First-principles data

compound; space group; theory; remark; specific surface energy [J m⁻²]
RaAu (101); #62; r2SCAN; -; 0.47
Rb3As4OBr4Cl2F7 (111); #1; r2SCAN; -; 0.07
InAl3Sb4 (0001); #156; r2SCAN+rVV10; may be polar; 0.84
Bi2OI4 (101); #2; r2SCAN+rVV10; perhaps lowered by a distortion; 0.17
Zr2SiS2 (001); #129; r2SCAN; -; 0.41
Po2Te3 (01-15); #166; r2SCAN+rVV10; -; 0.29
ZrW2N4 (121); #58; r2SCAN; -; 2.27
Cu15Zn8GeS24 (0001); #156; r2SCAN; -; 0.50